First-principles data

r2SCAN+rVV10 predicts that the (-111) surface of monoclinic (P21/c) HfO2 (bare, lowest termination found) (remark: not checked against measurements) has a surface energy of 1.50 J/m². r2SCAN+rVV10 predicts that the (201) surface of antipolar orthorhombic (Pbca) ZrO2 (long axis a, with water at a chemical potential of -1.0 eV from a free molecule's energy at 0 K, lowest termination found) (remark: this method missed its lab check) has a surface energy of 1.28 J/m². r2SCAN+rVV10 predicts that the (110) surface of non-polar orthorhombic (Pbcn) Hf0.5Zr0.5O2 (with water at a chemical potential of -1.0 eV from a free molecule's energy at 0 K, lowest termination found) (remark: not checked against measurements) has a surface energy of 1.75 J/m² and a water coverage of 0 H2O per nm². r2SCAN+rVV10 gives the (110) surface of zinc blende (F-43m) AlN (with water at a chemical potential of -1.0 eV from a free molecule's energy at 0 K, lowest termination found) (remark: this method missed its lab check) a surface energy of -0.13 J/m². r2SCAN+rVV10 predicts that the (110) surface of cubic (fluorite, Fm-3m) CeO2 (bare, lowest termination found) (remark: not checked against measurements) has a surface energy of 1.44 J/m². r2SCAN+rVV10 predicts that the (100) surface of α-PbO2-type (Pbcn) SnO2 (bare, lowest termination found) (remark: not checked against measurements) has a surface energy of 2.15 J/m².